Computed values

Crystal	Symmetry	Case	Functional	Remark	Result
monoclinic HfO2	-	Cd_Hf, in the q = 0 charge state	r²SCAN	such values missed their lab check	O 1s E_B(defective) − E_B(pristine) in the initial-state picture for an atom 2.1 Å from the defect centre -0.15 eV; initial-state O 1s core-level binding-energy shift relative to the perfect crystal (single atom 2.2 Å from the defect center, lower value of the 2 inequivalent sites at that distance) -0.45 eV; O 1s BE(defective) − BE(pristine), initial state only, single atom, higher-valued of 2 kinds of site at 2.2 Å from the defect centre -0.38 eV; initial-state O 1s core-level binding-energy shift relative to the perfect crystal (single atom 2.3 Å from the defect center, lower value of the 2 inequivalent sites at that distance) -0.28 eV; O 1s BE(defective) − BE(pristine), initial state only, single atom, higher-valued of 2 kinds of site at 2.3 Å from the defect centre -0.11 eV; O 1s E_B(defective) − E_B(pristine) in the initial-state picture for an atom 2.4 Å from the defect centre -0.53 eV
α-quartz SiO2(0001) with a geminal silanol density of 9.7 nm⁻²	-	surface O atom (bonded to H and Si, and to Si of the adsorbate; donating an H bond to O; 0.1 Å below the adsorbate-free surface's top heavy atom) beside intact adsorbed SiF2, areal coverage of 0.70 per square nanometer	PBEsol ΔSCF on r2SCAN+rVV10 geometries	its lab check passed, but had no case like this	binding energy E_b of the oxygen 1s level with respect to the vacuum level of the surface without adsorbates (calibrated to one measured line) 538.76 eV; XPS chemical shift of O 1s from the substrate component 0.78 eV
amorphous Al2O3 on amorphous InGaZnO4	-	Al atom (bonded to 5 O at 1.75 to 2.06 Å; 2.1 Å from the defect's centre; 5.1 Å into the amorphous Al2O3 from the interface) at an O vacancy (charge +2; 4.3 Å into the amorphous Al2O3 from the interface) in a stack	HSE	one small model of the interface; includes a wider rearrangement of the stack	IAO-derived net atomic charge q(Al) in the ground state 1.32 e
reaction CH3CCCCH2* → CH3CC* + CH2C* on Al/Rh-terminated RhAl(110) precovered with 4.9 AlCl per nm²	-	A = 1.01 nm²	RPBE//rev-vdW-DF2	an adsorbed state may be short-lived	barrier height from the adsorbed reactant to the transition state 0.96 eV
amorphous multicomponent oxide with In, Ga and Zn cations in a mole ratio of 1:2:1	-	O atom (neighbours Ga at 1.80 Å (which has 4 O), Ga at 1.97 Å (5 O), Zn at 2.03 Å (4 O), Zn at 2.49 Å (5 O); 2.17 Å from the defect) at an O vacancy (charge +2; the missing O was bonded to 2 Ga and 2 Zn; nearest metals Ga at 2.1 Å, Zn at 2.2 Å, Zn at 2.5 Å, Ga at 2.6 Å and Ga at 3.4 Å), spectral broadening 1 eV, measured ZnO peak used as the energy calibration standard	r2SCAN with a full core hole	not checked against measurements; a learned potential made the glass	O K-edge absorption cross section at the 1st of 3 peaks 1.08 Mb; O K-edge absorption cross section at the 2nd of 3 peaks 0.82 Mb; O K-edge XANES peak cross-section (peak 3 of 3) 0.43 Mb
addition channel of the gas-phase WOF4 + HBr reaction leading to W(OH)BrF4	-	-	transition-state theory with Eckart tunneling on PW6B95-D3(BJ)//ωB97X-D3(BJ)	not checked against measurements; may be far slower at low pressure	log10 k at 100 °C (high-pressure limit, k in cm³ molecule⁻¹ s⁻¹) -24.6; log10 k at 200 °C (high-pressure limit, k in cm³ molecule⁻¹ s⁻¹) -22.2; log10 k at 300 °C (high-pressure limit, k in cm³ molecule⁻¹ s⁻¹) -20.6; log10 k at 400 °C (high-pressure limit, k in cm³ molecule⁻¹ s⁻¹) -19.4
m-Hf0.5Zr0.5O2 (-111) slab in vacuum (P21/c, 6 cation layers)	-	Hf and Zr on alternating planes, bare faces, 1 Ca_Hf + 1 V_O in each 44 Å² cell, dopants at the film centre	LDA on r2SCAN+rVV10 geometries	not checked against measurements	dopant solution energy per Ca atom, rock-salt CaO consumed and monoclinic HfO2 released 1.529 eV per Ca; magnitude of the doping-induced change in the vacuum-level step 0.11 eV
amorphous multicomponent oxide with In, Ga and Zn cations in a mole ratio of 3:2:1	-	O atom (bonded to 2 In and 1 Ga at 1.83 to 2.14 Å), defect-free, melt-quenched sample 7	HSE06 on r2SCAN geometries	such values missed their lab check; a learned potential made the glass	¹⁷O C_Q 5.61 MHz
amorphous multicomponent oxide with In, Ga and Zn cations in a mole ratio of 1:3:6	-	O atom (bonded to 1 In and 3 Zn at 1.98 to 2.18 Å), defect-free, melt-quenched sample 8	HSE06 on r2SCAN geometries	such values missed their lab check; a learned potential made the glass	¹⁷O C_Q 5.01 MHz
amorphous Ga-Zn mixed oxide with a molar Ga-to-Zn ratio of 1:5	-	O atom (bonded to 1 Ga and 2 Zn; 3.31 Å from the defect) at an O vacancy (charge 0; the missing O was bonded to 4 Zn; nearest metals Zn at 1.6 Å, Zn at 1.7 Å, Zn at 1.7 Å, Zn at 2.0 Å and Zn at 3.1 Å)	r²SCAN	such values missed their lab check; a learned potential made the glass	¹⁷O C_Q 5.27 MHz; asymmetry parameter of the nuclear quadrupole interaction 0.35
cleavage of Si2H6* to 2 SiH3* on Si-terminated NiSi2(111) at 5.2 CH2CHCH2 nm⁻² precoverage	-	A = 1.15 nm²	harmonic transition-state theory on r2SCAN+rVV10//rev-vdW-DF2	the same calculation in rev-vdW-DF2 missed its lab check on clean surfaces' barriers; the surface itself rearranges; the layer has a lower arrangement that the search missed; counts from the reactant's rearranged layer; the search may have missed a lower arrangement of the layer; no saddle, and the path may rise further	log10 k_b (s⁻¹ per site, unit coverages) at 300 °C -12.4
S-substituted polar orthorhombic HfO2 (Pca2_1) with S on 6.25% of the anion sites	-	fully relaxed Hf32O60S4 supercell, single-domain, x_1 along the long axis and x_3 along P, with P referenced to fluorite	GGA-PBEsol	not checked against measurements	d33 -3.9 pm/V; d31 0.2 pm/V; d32 -3.9 pm/V; d15 -3.0 pm/V; d24 9.9 pm/V; effective thin-film piezoelectric constant d33,f, clamped in plane, along c -5.33 pm/V
SiHCl2(ads) on Si-terminated t-WSi2(112) (O precoverage = 12.9 nm⁻²)	-	A = 1.24 nm²	RPBE//rev-vdW-DF2	the same calculation in rev-vdW-DF2 missed its lab check on clean surfaces; the surface itself rearranges; an adsorbed state may be short-lived; may include a further rebuilding of the surface	ΔΔE_ads vs. clean surface (positive = weaker binding) 1.05 eV
bilayer of GaSe-type Ga2SeTe (Se-Ga-Ga-Te from the bottom) on ZrSe2 in AbC AccA stacking	-	sites labeled bottom to top, uppercase for anions and lowercase for cations, strained to the same lattice parameter	DFT-LDA	not checked against measurements; rough, as the gap is nearly or fully closed	interlayer spacing d (between the facing atomic planes) 2.947 Å; change in electrostatic potential from the bottom vacuum to the top vacuum 514.1 mV; rigid-layer shear (C) mode frequency 15.6 1/cm; interlayer breathing mode frequency in the rigid-layer approximation 30.9 1/cm
adsorbate-free W (110) facet	-	adsorbed product of the step SiH3* → SiH2* + H* (earlier: SiH4 dissociates at its bond to H), areal coverage of 0.88 per square nanometer	r2SCAN on r2SCAN+rVV10 geometries	the product may have lower forms	WF after adsorption 4.73 eV
vacuum-separated HfO2 (100) slab containing 6 cation planes and constructed from the non-centrosymmetric orthorhombic structure (space group Pca2_1)	-	polar axis c, 1×2 cell, bare, doped with 1 Al for Hf and 1 F for O per 51 Å² cell, dopants in the middle layers	r2SCAN+rVV10	not checked against measurements; the doped film is only metastable; includes a rearrangement of a face	incorporation energy per Al (corundum-type α-Al2O3 and HF → monoclinic HfO2 and H2O) -0.126 eV per Al; magnitude of the doping-induced change in the vacuum-level step 0.16 eV
4H-SiC	-	Be_Si-P_C complex, 4H polytype, charge 0, spin 1/2, on the hexagonal site of Si and the quasi-cubic site of C, about C1 symmetry, nucleus: P with 1 Be at 2.12 Å and 3 Si at 2.16 to 2.17 Å, part of the defect and with the most spin	r2SCAN on HSE06 geometries	the isotropic part lacks core polarization	A_iso(³¹P) 400 MHz; ³¹P anisotropic hyperfine coupling constant b (A∥ = a + 2b) 94.5 MHz
amorphous multicomponent oxide with In, Ga and Zn cations in a mole ratio of 2:3:1	-	In atom (bonded to 4 O and 1 H; to 4 O without the defect; 1.82 Å from the defect) at an O vacancy holding one H (charge -1; as H on metal; the missing O was bonded to 3 In; nearest metals In at 1.8 Å, In at 2.3 Å, In at 2.5 Å, Zn at 2.9 Å and Ga at 3.0 Å)	LAK on r2SCAN geometries	such values missed their lab check, which had only other elements; a learned potential made the glass; metals trap two of the electrons, and in HSE06 such forms are almost never as stable as charge +1; the sign means little, as η is near 1	C_Q (e²qQ/h) of ¹¹⁵In 228 MHz
AlH(CH3)2 on Al-terminated RuAl(100) pre-covered with 3.1 Cp nm⁻²	-	A = 1.61 nm²	rev-vdW-DF2	this method missed its lab check on clean surfaces; an adsorbed state may be short-lived; the clean surface's cell may differ in width; it binds differently on the clean surface	ΔΔE_ads vs. clean surface (positive = weaker binding) 0.99 eV
hydroxylated w-ZnO(10-10), 3.0 OH_t + 3.0 OH_b + 3.0 H2O per nm²	-	C atom (in C5HF6O2; bonded to O and 2 C; one of 2 alike) of reacted hexafluoroacetylacetone (enol) (split into C5HF6O2 (on Zn) and H (on O)), areal coverage of 0.75 per square nanometer	r2SCAN ΔSCF on r2SCAN+rVV10 geometries	not checked against measurements; other products may be lower; less sure, as electrons probably drifted into a level that the hole pulls down	core-level C 1s binding-energy shift (relative to C bonded to O and 2 C in gaseous Hhfac, a mean over 2 such atoms) -2.20 eV; final-state (screening) part of the C 1s shift (relative to C bonded to O and 2 C in gaseous Hhfac, a mean over 2 such atoms) -1.39 eV
CoSi	P213	B20 structure, in shear on (001) along [010], other stresses relaxed	GGA-PBEsol	-	true shear stress at a shear strain of 16.6% 16.0 GPa; true shear stress at a shear strain of 17.5% 15.8 GPa; true shear stress at a shear strain of 21% 10.9 GPa
β-Ga2O3	C2/m	Be_Ga-Zr_Ga complex, charge +1, spin 1/2, on the Ga site with 4 O at a mean 1.84 Å and the Ga site with 6 O at a mean 2.00 Å, about C1 symmetry, nucleus: O with 1 Be at 1.60 Å and 2 Ga at 1.83 to 1.94 Å, 2.66 Å from the atom with the most spin	DD-PBE0 on HSE06 geometries	-	isotropic part of the ¹⁷O hyperfine tensor -3.23 MHz; ¹⁷O anisotropic HFCC A_aniso (A∥ = A_iso + 2A_aniso) -4.11 MHz; ¹⁷O nuclear quadrupole coupling e²Qq/h 5.57 MHz; Voronoi spin population of the atom 0.021 electrons
OH-terminated α-Al2O3(0001) with 15.3 bridging OH nm⁻²	-	band of the O-H stretch of hydrogen-bonded OH bonded to two Al (the lower in wavenumber of 2 such; one mode per cell) at the reacting site after the step O-SiMe3* + ZnEt2 → O-ZnEt* + SiMe3Et (earlier: SiMe3(NMe2) binds at O-H and loses NMe2 as HNMe2), simulation cell of 1.4 nm²	r2SCAN+rVV10	such values missed their lab check in r2SCAN+rVV10; the product may have lower forms	harm. freq. 3496 1/cm; harmonic freq. (deuterated, H → D) 2546 1/cm
reaction Al(CH3)(Cp)* → Al(Cp)* + CH3* on Al/Cu-terminated θ-CuAl2(101)	-	-	rev-vdW-DF2	this method missed its lab check	barrier height from the adsorbed reactant to the transition state 0.59 eV
SiCl2(a) → SiCl(a) + Cl(a) on Si-terminated Mo3Si(110) predosed to a coverage of 14.8 F atoms/nm²	-	A = 1.35 nm²	RPBE//rev-vdW-DF2	the surface itself rearranges; the layer rearranges into a lower form than its reference; the layer has a lower arrangement that the search missed; the barrier may be too high, as the path starts above the reactants' lowest state; counts from the reactant's rearranged layer; the top may be too high, as its layer is in a higher form than the reactant's; may include a further rebuilding of the surface; only an estimate, as no saddle converged	barrier height from the adsorbed reactant to the transition state 1.71 eV
EtCOOH adsorbed on bare monoclinic ZrO2(-111)	-	adsorbed without dissociation, 0.75/nm²	r2SCAN+rVV10	at best metastable, as a reacted form is lower in r2SCAN+rVV10; a bond of the surface opens	total Bader charge summed over the adsorbate atoms, net of nuclear charge -0.10 e; VL shift upon adsorption -0.19 eV
gaseous PbO	-	name: lead monoxide	binary-encounter-Bethe (BEB) theory on G0W0 levels//ωB97X-D3(BJ)	not checked against measurements; too low, as an outer core shell is left out	k_iz (Maxwellian, T_e = 2 eV) 3.7e-16 m³/s; k_iz (Maxwellian, T_e = 3 eV) 2.5e-15 m³/s; k_iz (Maxwellian, T_e = 5 eV) 1.3e-14 m³/s; k_iz (Maxwellian, T_e = 10 eV) 5.5e-14 m³/s
amorphous multicomponent oxide with In, Ga and Zn cations in a mole ratio of 2:1:3	-	Zn atom (bonded to 4 O at 1.92 to 2.03 Å), defect-free, melt-quenched sample 5	r²SCAN	such values missed their lab check; a learned potential made the glass	⁶⁷Zn quadrupolar coupling constant C_Q 23.6 MHz; asymmetry parameter of the nuclear quadrupole interaction 0.23
near-interfacial V_O in an amorphous La2O3/HfO2 bilayer, both layers amorphous	-	site in the amorphous HfO2 film, 2.3 Å off interface 1, CN = 3 (Hf), electron chemical potential at the a-La2O3 VBM, with respect to O2 molecules	r²SCAN	one site in one model; not converged with the cell's size; a lower structure may be missing; not checked against measurements	E^f (q = +2) 0.43 eV
gaseous AsH2(NHtBu)	-	name: (tert-butylamino)arsine	binary-encounter-Bethe (BEB) theory on G0W0 levels//ωB97X-D3(BJ)	this method missed its lab check	maximum of the total ionization cross section σ_ion(E) for electron collisions 19.2 Å²
added chlorine atom in amorphous Ti42Si8N50	-	averaged over cells, 50% occupancy of the most stable site in equilibrium with ideal Cl2 gas	RPBE on rescaled r2SCAN geometries	not checked against measurements; a most stable site has a host atom moved to another place, and a lower one may have been missed; the glass itself settled at a site, which makes this unsure; a site's energy may be too low, if the glass itself settled; a learned potential made the glass	gas pressure at 25 °C as log₁₀(p/bar) -35.1; gas pressure at 100 °C as log₁₀(p/bar) -26.2; gas pressure at 400 °C as log₁₀(p/bar) -10.5
reaction MoO2(acac)2* → MoO2(acac)* + acac* on Mo(321)	-	acac: acetylacetonate	harmonic transition-state theory on rev-vdW-DF2	this method missed its lab check on barriers; the barrier may be far too high, as the path may not begin at the reactant's lowest pose; no saddle, as the path falls straight to the products	log10 of the forward rate constant in s⁻¹ at 200 °C 7.7; log10 of the forward rate constant in s⁻¹ at 300 °C 8.7; log10 of the forward rate constant in s⁻¹ at 400 °C 9.4; log10 k_b (s⁻¹ per site, unit coverages) at 300 °C -7.1